Simulation summary

We ran DFT-PBEsol on a (10-10) film of La3RuIn (ca. 13 Å thick, in the ordered crystal's own setting, outermost La sites occupied by Sc) and found that its work function Φ is 3.25 eV.